Calculated properties

1. hydroxylated wurtzite ZnO(0001), with 5.6 bridging OH per nm², surface O atom (bonded to H and 2 Zn; accepting an H bond from O, donating an H bond to O; 0.2 Å above the adsorbate-free surface's top heavy atom; one of 2 alike) beside intact adsorbed EtOH, coverage 0.92 per nm²: r²SCAN ΔSCF on r²SCAN+rVV10 geometries (remark: the slab has an unscreened polarization field; at best metastable, as a reacted form is lower; a bond of the surface opens) final-state relaxation term in BE(O 1s) − BE(substrate O 1s) 0.93 eV
2. two-atom system of uncharged Sc and Br in free space, lowest electronic state found, relative to the separate atoms: scalar-relativistic PBE0 (remark: not checked against measurements) V(r = 0.6 Å) 729.9 eV, V(r = 0.7 Å) 450.7 eV, V(r = 0.8 Å) 291.2 eV, V(r = 0.9 Å) 190.2 eV, V(r = 1 Å) 123.9 eV, V(r = 1.1 Å) 81.50 eV
3. free-standing (101) slab of polar orthorhombic (Pca21) Hf0.5Zr0.5O2 with 8 cation layers, polar axis c, Hf and Zr in alternate planes, bare: PBEsol on r²SCAN+rVV10 geometries (remark: not checked against measurements) polymorph energy of the bulk from which the slab was cut, measured from the monoclinic (P21/c) bulk 55.2 meV per cation, vacuum level offset ΔE_vac (positive polar face minus negative polar face) -1.96 eV
4. a free-standing (100) film of 7 cation layers cut from monoclinic (P21/c) HfO2, bare: r²SCAN+rVV10 (remark: not checked against measurements; the k-mesh can miss a band edge) electron affinity χ referenced to the bulk CBM on the side with the higher vacuum level 3.37 eV, bulk-referenced electron affinity (lower-vacuum-level side) 3.13 eV
5. bixbyite indium oxide, oxygen self-interstitial, net spin 0 μB at charge +2 and 1 μB at charge +1, in a metastable form at charge +2: HSE06 (remark: one vibration describes it poorly; from an extrapolated curve; such values missed their lab check) dimensionless Huang–Rhys coupling constant S for the defect relaxing in charge state +2 from its charge +1 geometry 35, dimensionless Huang–Rhys coupling constant S for the defect relaxing in charge state +1 from its charge +2 geometry 110
6. aqueous cleavage of the Ge-Cl bond of Ge(OH)3-Cl by H2O2 (keeping its O-O bond), 3 further explicit waters, etchant at 1 mol/L, associative path: r²SCAN-D4/SMD//B3LYP-D4 (remark: this method missed its lab check) Gibbs free energy of the reactant complex relative to the separated reactants at 25 °C 10.2 kJ/mol, G_rel of the Ge–O bond-forming, H-transfer transition state TS1 (25 °C, zero at separated reactants) 24.9 kJ/mol, ΔG(separated reactants → intermediate adduct) at 25 °C 18.9 kJ/mol, G_rel(TS2) at 25 °C (Ge–Cl bond rupture, isolated reactants = 0) 34.1 kJ/mol, Gibbs free energy of the product complex relative to the separated reactants at 25 °C 20.1 kJ/mol
7. gaseous Cu(OAc)2⁺, singlet, cation of: bis(acetato)copper: ωB97X-D3(BJ) zero-point energy correction 2.837 eV
8. otherwise H-covered Si(001)-2×1, reaction H2O(g) → OH* + H* (dissociative adsorption) at the two atoms of one dimer (bare Ge and bare Ge), 2.36 nm² cell: r²SCAN+rVV10 (remark: not checked against measurements) adsorption energy of the reactant before it reacts (negative values mean binding) -0.63 eV, reaction energy from separated reactants to product -1.52 eV
9. Zr-O bond breaking by H3PO4(aq) in ZrO2 modeled as a ZrF3-OZr(OH)3 cluster, 3 further explicit waters, etchant at 1 mol/L, a path on which the metal first binds the new group: B3LYP-D4/C-PCM (remark: this method missed its lab check; the metal has fewer neighbors than in many solids, so may react far more easily than its film; the metal may hold too few waters; ωB97M-V's barriers on metals are below measured ones; forms with a further bridge, which can be much lower, were left out) free energy rise between the two structures that determine the ωB97M-V barrier (25 °C) 46.9 kJ/mol
10. gas-phase DEA reaction WF4Cl + e⁻ → WF3Cl⁻ + F: r²SCAN-D4//ωB97X-D3(BJ) (remark: not checked against measurements) thermochemical threshold at 0 K 2.91 eV
11. transition state of the gas-phase oxidative addition Ru(Me-amd)2(CO) + NH3 → RuH(Me-amd)2(NH2)(CO), singlet path; Me-amd: N,N'-dimethylacetamidinate: ωB97X-D3(BJ) interatomic distance R(N-H) of the cleaving bond 1.69 Å, Mayer bond order for the N-H bond being cleaved 0.25, forming Ru–N bond length 2.10 Å, MBO of the forming Ru–N bond 0.76, forming Ru–H bond length 1.56 Å, MBO of the forming Ru–H bond 0.70
12. Ge (germanium), manganese substitutional, in its lowest form at each charge: HSE06 (remark: a charge isn't stable at this strain) strain-induced change in formation energy of the defect in charge state 0, most favourable orientation, (001) biaxial strain of +2% -160 meV
13. vapor-phase conversion of SiH3N(CH3)2 and Al(CH3)2Cl into SiH2ClN(CH3)2 and AlH(CH3)2 by exchange of ligands: ωB97M-V//ωB97X-D3(BJ) (remark: not checked against measurements) heat of reaction ΔH at 298 K 58.1 kJ/mol, ΔG_rxn (100 °C, 1 bar) 60.6 kJ/mol, ΔG_rxn (200 °C, 1 bar) 61.5 kJ/mol, ΔG_rxn (300 °C, 1 bar) 62.5 kJ/mol, ΔG_rxn (400 °C, 1 bar) 63.5 kJ/mol
14. Σ7 (321)[-111] symmetric tilt grain boundary in rock-salt HfN: RPBE (remark: not checked against measurements) interfacial energy of the grain boundary 1.767 J/m²
15. the gas-phase ion-pair formation e⁻ + SbO2(OH) → SbO(OH)⁺ + O⁻ + e⁻: PBE0-D3(BJ)//ωB97X-D3(BJ) (remark: not checked against measurements) thermochemical threshold at 0 K 10.39 eV
16. NiSi (Pnma), free-standing 1.26 nm diameter [001] nanowire, 58 atoms per repeat, as Ni29Si29: r2SCAN (remark: this method missed its lab check on elements' work functions; partly reconstructed from the ideal cut) work function Φ 4.59 eV
17. amorphous SiO2 with 4.1 OH per nm², reaction O-H* + SiMe2(NMe2)2 → O-SiMe2(NMe2)* + HNMe2 (first ligand exchange), 1.45 nm² cell: rev-vdW-DF2//r²SCAN+rVV10 (remark: not checked against measurements; one patch of a glass that a learned potential made; other bonds change too) E_rxn (separated products vs. separated reactants) -0.92 eV, reaction energy ΔE, separated reactants → adsorbed products (before desorption) -1.69 eV, product desorption energy 0.77 eV
18. second activated complex formed when an aqueous OH⁻ ion cleaves the silicon–oxygen bond of the SiO2 model compound SiF3-OSiF3, 3 further explicit waters, etchant at 1 mol/L, associative path; at this point: Si-O breaks: ωB97M-V/SMD//B3LYP-D4 Wiberg bond order (WBO) of the silicon–oxygen bond to the leaving group 0.10, central Si atomic charge (IAO) 2.09 e, IAO partial charge of the leaving oxygen atom -1.06 e
19. the reaction cyclo[CH(SiH)CHCHCHCH]* → cyclo[CH(Si)CHCHCHCH]* + H* on Si-terminated NiSi2(111): rev-vdW-DF2 (remark: this method missed its lab check) energy barrier for the surface reaction from the adsorbed initial state 0.73 eV
20. gaseous Zr(OMe)4(CO)⁺, doublet, cation of: carbonyltetramethoxozirconium: ωB97X-D3(BJ) shortest Zr–O bond length (central atom to ligand) 1.902 Å, longest center-to-ligand Zr–O distance 2.259 Å, Zr–C distance (center to ligand) 2.530 Å, smallest angle between Zr–C and Zr–O bonds at the same Zr atom 86 degrees, θ_max(C–Zr–O) 179 degrees, narrowest O–Zr–O angle 92 degrees
21. an adatom of Au on the S face on free-standing monolayer MoSSe (Janus 2H): dielectric-dependent range-separated hybrid r²SCAN stable charge state at midgap Fermi level 0.00 e, highest accessible stable charge state q 1 e, most negative stable charge state -1 e
22. wz-AlN:In,Y with 16.7% In and 16.7% Y as percentages of all cation sites, stress-free, one quasi-random Al32In8Y8N48 cell: r2SCAN (remark: the same calculation in r2SCAN+rVV10 missed its lab check) kt2 (electromechanical coupling) 8.2 %
23. Ga-As bond breaking by H3PO4(aq) in GaAs modeled as a Ga(OH)2(H2O)-AsH2 cluster, 4 further explicit waters, etchant at 1 mol/L, a path on which the metal first binds the new group: r²SCAN-D4/SMD//B3LYP-D4 (remark: this method missed its lab check; includes the metal's uptake of water; the metal may hold too few waters) Gibbs free energy of the product complex relative to the separated reactants at 25 °C -22.1 kJ/mol
24. gaseous SiFCl2, name: dichlorofluorosilyl radical: ωB97M-V//ωB97X-D3(BJ) Si 3s component of the MO hosting the attached electron after geometry relaxation of the anion 35 %, Cl 3p component of the MO hosting the attached electron after geometry relaxation of the anion 28 %, Si 3p component of the MO hosting the attached electron after geometry relaxation of the anion 28 %, F 2p component of the MO hosting the attached electron after geometry relaxation of the anion 6 %, r_rms of the extra electron's orbital in the relaxed anion 1.9 Å